DFT results

Gd-substituted wurtzite Al0.75Sc0.25N (8.33% cation-site substitution), zero stress, single Al32Sc12Gd4N48 SQS, homogeneous polarization switching via the nonpolar h-BN-like phase | r2SCAN | P_s = ΔP/2 along the c axis 110.2 μC/cm²